{"formula": "a-In-Zn-O (cation ratio In:Zn = 1:5)", "case": "O atom (bonded to 4 Zn; 3.07 Å from the defect) at interstitial H (charge -1; as a hydroxyl; nearest metals Zn at 2.4 Å, Zn at 2.4 Å, Zn at 2.4 Å, Zn at 2.6 Å and Zn at 2.7 Å)", "xc": "r²SCAN", "remark": "not checked against measurements; a learned potential made the glass; metals trap two of the electrons, and in HSE06 such forms are almost never as stable as charge +1; includes a lasting rearrangement of the glass; without the cell's charged background, about 0.2 eV higher per unit of positive charge; with the core hole its sign may differ", "O 1s binding energy shift in the initial-state approximation, relative to the O mean in the pristine film [eV]": 0.59, "initial-state contribution to the O 1s binding energy shift, referenced to the same atom with no defect present [eV]": 0.26}
{"formula": "the reaction (CH3)2NNH2* → N(CH3)2* + NH2* on Ru(0001) precovered with 2.9 PF3 per nm²", "case": "1.02 nm² cell", "xc": "harmonic transition-state theory on rev-vdW-DF2", "remark": "this method missed its lab check on clean surfaces' barriers; any barrier to entering the layer is left out; may be too fast, as any rise to the separated fragments isn't counted", "log10 of the reactive sticking coefficient at 300 °C, neglecting site blocking by the layer": 0.0}
{"formula": "amorphous In-Ga-Zn oxide (In:Ga:Zn = 1:2:1)", "case": "Zn atom (bonded to 4 O; 3.46 Å from the defect) at an O vacancy (charge +2; the missing O was bonded to 1 In, 2 Ga and 1 Zn; nearest metals In at 2.2 Å, Ga at 2.3 Å, Ga at 2.3 Å, Zn at 2.4 Å and Ga at 3.2 Å)", "xc": "LAK on r2SCAN geometries", "remark": "such values missed their lab check; a learned potential made the glass; includes a lasting rearrangement of the glass", "⁶⁷Zn quadrupole coupling C_Q (eQV_zz/h) [MHz]": 25.3}
{"formula": "the reaction Al(C2H5)* + H* → Al* + C2H6* on Al/Ru-terminated RuAl(110)", "xc": "r2SCAN+rVV10//rev-vdW-DF2", "remark": "this method puts whole depositions too far uphill; the slab's lower magnetic state isn't used", "energy of reaction with all species adsorbed separately [eV]": 0.47}
{"formula": "β-Ga2O3", "sg": "C2/m", "case": "(Li(Ga) + Hf(Ga)) complex, charge 0, spin 1/2, on the Ga site with 6 O at a mean 2.00 Å and the Ga site with 6 O at a mean 2.00 Å, about C1 symmetry, nucleus: Hf with 6 O at 1.93 to 2.23 Å, part of the defect, 4.73 Å from the atom with the most spin", "xc": "HSE", "atomic spin population (Voronoi partitioning) [electrons]": 0.000}
{"formula": "α-cristobalite SiO2(101) with 4.9 single silanols per nm²", "case": "band of the O-C stretch of CH3 bonded to O (the higher in wavenumber of 2 such; one mode per cell) at the reacting site after the step O-Hf(OMe)3* → O-HfH(OMe)2* + H2C=O (earlier: Hf(OMe)4 monomer binds at O-H and loses OMe as MeOH), 1.6 nm² cell", "xc": "r2SCAN+rVV10", "remark": "not checked against measurements; the product may have lower forms", "IIR per cell (E ⊥ surface) [km/mol]": 1.6}
{"formula": "4H-SiC", "sg": "P63mc", "case": "F in an interstitial position next to vanadium substituting for Si, 4H polytype, charge -2, spin 1, on the hexagonal site of Si, about Cs symmetry, nucleus: Si with 4 C at 1.82 to 1.90 Å, 3.11 Å from the atom with the most spin, mean of 2 alike", "xc": "HSE", "atomic spin population (Voronoi partitioning) [electrons]": 0.005, "PAW-sphere s spin population of the atom [electrons]": 0.003, "p-orbital spin population in the atom's PAW sphere [electrons]": 0.003, "d-projected spin magnetization within the atom's PAW sphere [electrons]": -0.001}
{"formula": "the aqueous cleavage of the Si-O bond of SiF3-OSi(OH)3 (a cluster model of SiO2) by F⁻", "case": "4 further explicit waters, etchant at 1 mol/L, associative path", "xc": "ωB97M-V/SMD//B3LYP-D4", "remark": "this method missed its lab check; in ωB97M-V/SMD it lies below a neighboring minimum, so is no barrier from that side", "Gibbs free energy of TS3 (2 H transfers) relative to the separated reactants at 25 °C [kJ/mol]": -8.9, "ΔG‡ of TS4 (H transfer) measured from the separated reactants at 25 °C [kJ/mol]": -16.3}
{"formula": "H-free amorphous silicon oxycarbide with 9 at.% C (Si42C10O64 model)", "case": "reaction Si-O + H2S → Si-SH + H-O of one molecule with one Si-O bond, attack on the Si of one SiO4 unit, at a 1.67 Å bond selected for a low-lying TS and product, leaving O shared by 2 Si at an angle of 133°", "xc": "rev-vdW-DF2 on r2SCAN+rVV10 geometries", "remark": "barely checked against measurements; the glass is a bond-switching model; probably about 0.2 eV too low, to judge by coupled cluster on molecules", "transition-state energy relative to the gas-phase molecule and pristine glass [eV]": 0.54, "activation barrier ΔE‡ referenced to the molecule's most stable precursor state at the bond [eV]": 1.00}
{"formula": "single S atom on a pristine freestanding 1H-WSe2 monolayer", "xc": "RPBE-D3(0) on r2SCAN+rVV10 geometries", "remark": "barely checked against measurements; a lower state that displaces an atom of the sheet isn't counted", "BE at the most stable site (vs. gas-phase atom, positive if bound) [eV]": 1.69}
{"formula": "chlorine substituting for oxygen in amorphous indium gallium oxide with In:Ga = 1:5", "case": "averaged over sites", "xc": "r²SCAN", "remark": "a learned potential made the glass; not checked against measurements; a lower hop is often missed; one hop doesn't show how mobile it is; the sites that gave a value needn't be typical", "lowest barrier to a single site-to-site hop of Cl, q = +1 [eV]": 2.04}
{"formula": "fourth transition state in the aqueous cleavage of the Si-Si bond of SiF2-Si on an edge of a ten-atom cage cut from silicon and capped with H, as on a (100) face (a cluster model of silicon) by acid hydrolysis with H3O⁺", "case": "3 further explicit waters, etchant at 1 mol/L, associative path; at this point: H transfer", "xc": "ωB97M-V/SMD//B3LYP-D4", "IAO partial charge of the central Si [e]": 1.65, "net atomic charge of the leaving Si from IAO population analysis [e]": -0.32}
{"formula": "anatase TiO2(001) hydroxylated to 4.7 terminal OH groups/nm²", "case": "Cl atom (in AlCl2; bonded to Al; accepting an H bond from O; one of 2 alike) of the adsorbed product of the step O-H* + AlCl3 → O-AlCl2* + HCl, adsorbed at an areal density of 0.78/nm²", "xc": "r2SCAN ΔSCF on r2SCAN+rVV10 geometries", "remark": "its lab check passed, but had no case like this; the real surface's full reconstruction is left out; the product may have lower forms", "Cl 2p3/2 binding energy (referenced to the vacuum level of the adsorbate-free surface, calibrated to one measured line) [eV]": 204.43}
{"formula": "clean (001)-oriented monoclinic HfO2 surface", "case": "surface Hf atom (bonded to 6 O, and to C of the adsorbate; 1.1 Å below the adsorbate-free surface's top heavy atom) beside reacted AlMe2(OiPr) (split into C4H10AlO (on Hf and O) and CH3 (on Hf)), adsorbed at an areal density of 0.95/nm²", "xc": "PBEsol ΔSCF on r2SCAN+rVV10 geometries", "remark": "its lab check passed, but had no case like this; the surface is metastable, as it has a lower form; its calibration, in a metal, may not carry over; other products may be lower; less sure for a transition metal in a compound", "Hf 4f7/2 binding energy (referenced to the vacuum level of the adsorbate-free surface, calibrated to one measured line) [eV]": 21.65}
{"formula": "amorphous Si2N2O with surface densities of 1.7 NH2, 3.4 OH and 3.4 NH per nm²", "case": "Br atom (bonded to Hf; one of 4 alike) of intact adsorbed HfBr4, adsorbed at an areal density of 0.85/nm²", "xc": "PBEsol ΔSCF on r2SCAN+rVV10 geometries", "remark": "not checked against measurements; one small patch, and a learned potential made the glass; the surface is metastable, as it has a lower form", "Br 3d5/2 binding energy shift relative to Br bonded to Hf in gas-phase HfBr4 [eV]": -2.29}
{"formula": "C GB diffusion in bcc Mo (along the Σ3(111)[1-10] STGB)", "xc": "r²SCAN", "remark": "this method missed its lab check", "E_seg relative to the most stable bulk Mo site (negative = bound) [eV]": -2.43}